Computed values

homogeneous gas-phase silylation step PtCl2(CO)2 + SiHCl3 → Pt(SiCl3)Cl(CO)2 + HCl by ωB97X-D3(BJ) → r_Pt–Si (new bond in product 1) 2.31 Å, MBO of the newly formed Pt–Si bond in product 1 0.91, Hirshfeld charge of Pt in the first product 0.21 e, H-Cl distance (new bond, second product) 1.28 Å, Mayer bond index for the H-Cl bond formed in the second product 0.99